Simulation summary

DFT-HSE06 gives SrLa₂Se₃ (space group #164) a B0 of 61 GPa.

PET-MAD-S 1.6+D3(BJ) (machine-learned potential) gives CdGaAlSTeSe₂ (space group #1) a B0 of 38 GPa.

DFT-PBEsol predicts that RhIrCu₆ (space group #123) has a B0 of 206 GPa.

DFT-PBEsol gives NbGaN₂ (space group #156) a B0 of 191 GPa.